PBE predicts that the (100) surface of Cu2Sb-type MnAlGe (space group P4/nmm) (3.8 Å film) (remark: doubtful: it includes the strain energy of another functional's geometry) has a surface energy γ of 1.3 J/m^2.
PBEsol predicts that a (010)-oriented surface of LaLuY2O6 (space group No. 8) (d_slab = 5.5 Å) has a surface energy γ of 1.5 J/m^2.
MACE-MPA-0 (machine-learned potential) gives a (11-20)-oriented surface of ordered Cd0.5Zn0.5O (space group No. 156) (d_slab = 5.2 Å) a surface energy γ of 0.7 J/m^2.
PET-OMAD-S (machine-learned potential) predicts that the (101) surface of TiV4Si3 (space group I4/mcm) (8.5 Å film) has a surface energy γ of 2.3 J/m^2.
PBEsol gives the (110) surface of WNi (space group P4/mmm) (9.3 Å film) a surface energy γ of 3.1 J/m^2.
SevenNet-l3i5 (machine-learned potential) predicts that a (11-20)-oriented surface of ordered In0.5Al0.5P0.5As0.5 (space group No. 160) (d_slab = 10.3 Å) has a surface energy γ of 0.5 J/m^2.
PBEsol gives a (100)-oriented surface of Ni2InSb (space group No. 31) (d_slab = 5.7 Å) a surface energy γ of 1.3 J/m^2.
PBEsol gives a (010)-oriented surface of ordered In0.2Ga0.8P0.6As0.4 (space group No. 8) (d_slab = 7.9 Å) a surface energy γ of 0.7 J/m^2.
PBEsol predicts that a (001)-oriented surface of epsilon-dititanium nitride (d_slab = 9.1 Å) (remark: doubtful: it includes the strain energy of another functional's geometry) has a surface energy γ of 3.1 J/m^2.
PBE gives a (110)-oriented surface of chalcopyrite zinc tin phosphide (space group No. 122) (d_slab = 8.0 Å) (remark: doubtful: it includes the strain energy of another functional's geometry) a surface energy γ of 0.7 J/m^2.
PBE gives a (010)-oriented surface of alpha-PbO2-type germanium oxide (d_slab = 10.8 Å) a surface energy γ of 1.2 J/m^2.
LDA gives a (001)-oriented surface of lead selenite (space group No. 11) (d_slab = 12.8 Å) (remark: doubtful: it includes the strain energy of another functional's geometry) a surface energy γ of 0.3 J/m^2.
LAK gives a (001)-oriented surface of orthorhombic silver(I) sulfate (d_slab = 9.2 Å) (remark: doubtful: it includes the strain energy of another functional's geometry) a surface energy γ of 0.6 J/m^2.
PBEsol predicts that a (010)-oriented surface of ordered Sn0.5Ge0.5Se0.5Te0.5 (space group No. 8) (d_slab = 6.3 Å) has a surface energy γ of 0.4 J/m^2.
PBE gives a (11-20)-oriented surface of RuIr (space group No. 166) (d_slab = 8.1 Å) (remark: doubtful: it includes the strain energy of another functional's geometry) a surface energy γ of 3.0 J/m^2.
WC predicts that a (110)-oriented surface of magnesia (space group No. 225) (d_slab = 4.5 Å) (remark: doubtful: it includes the strain energy of another functional's geometry) has a surface energy γ of 2.4 J/m^2. Experiment gives MgO (Fm-3m) a mean surface energy of 1 J/m² (298 K, in vacuum).